First-principles data

DFT-r2SCAN gives a (11-20)-oriented surface of Nd3UO6Cl3 [No. 176] (Cl-terminated, with Cl, a half layer of Nd, 2 O and Nd beneath) an outward relaxation of surface Cl atoms relative to the slab center of 0.02 Å.